Simulation summary

* Ni on the Ti site at the (131) twin boundary in C54 TiSi2, substituting on the most open Ti site, one solute atom per 0.73 nm², with a the shortest axis and c the longest: DFT-r2SCAN (remark: not checked against measurements) segregation energy relative to a substitutional site in bulk TiSi2 (negative = favorable segregation) -0.79 eV
* Co-for-Si substitutional defect at the coincidence heterointerface between C54 TiSi2(001) and Si-terminated 3C-SiC(111), substituting on the most open Si site, one solute atom per 0.59 nm², matched at 3:7 surface cells, rotated by 10.7°, SiC strained by 1.6% and 1%, with a the shortest axis and c the longest: DFT-r2SCAN (remark: not checked against measurements; an idealized interface, with no sites tried inside the SiC) segregation energy relative to a substitutional site in bulk TiSi2 (negative = favorable segregation) -2.53 eV
* Ru substituting for Si at the coincidence interface of C54 TiSi2(001) with bcc Ta(110), one solute atom per 1.18 nm², matched at 6:15 surface cells, rotated by 10.7°, Ta strained by 1.6% and 0.2%, with a the shortest axis and c the longest: RPBE (remark: not checked against measurements; an idealized interface, with no sites tried inside the Ta) impurity segregation energy at the most favourable site with respect to a substitutional lattice site in bulk TiSi2 (negative = exothermic) -2.25 eV
* antimony substituted on a Si site at the CSL interface between C54-type TiSi2(001) and Ti-terminated TiN(111), substituting on the most compressed Si site, one solute atom per 1.38 nm², matched at 7:19 surface cells, rotated by 4.2°, TiN strained by -3.1% and -3.6%, with a the shortest axis and c the longest: DFT-r2SCAN (remark: not checked against measurements; an idealized interface, with no sites tried inside the TiN; may not be fully relaxed; the host has moments that may be an artifact; the interface was relaxed in a higher electronic state) segregation energy relative to a substitutional site in bulk TiSi2 (negative = favorable segregation) 0.03 eV